First-principles data

The reaction SiH4(g) + Cl* → H* + SiH3Cl(g) (exchange with a surface group; the two bonds swap partners) at a surface Ge atom on Cl-terminated Ge(110) (A = 1.36 nm² per surface cell) was studied in r²SCAN+rVV10 (remark: includes the strain of a crowded layer), where its H–Ge distance for the bond formed in the reaction, in the product equals 1.52 Å.
Within r²SCAN+rVV10, the reaction aniline → NHPh* + H* (by N-H scission, opening one of the surface's Si-Ge bonds) on Si0.5Ge0.5(100)-(2×1) slab with one H adsorbed on each atom of the surface dimers (A = 1.22 nm² per cell) (remark: one random arrangement of the alloy) is found to have a H-Ge distance of the bond formed in the reaction, in the product geometry of 1.53 Å and a N-Si distance of the bond formed in the reaction, in the product geometry of 1.73 Å.
Within r²SCAN+rVV10, the reaction SiH2* → SiH* + H* (decomposition of an adsorbed fragment; the group's H moves to a surface Ge atom that is two bonds from its site) bridging the two atoms of one dimer (Ge and Sn) on otherwise clean Ge(001)-2×1 (2.56 nm² cell) (remark: the surface rearranged as it relaxed) is found to have a H–Ge distance for the bond formed in the reaction, in the product of 1.54 Å.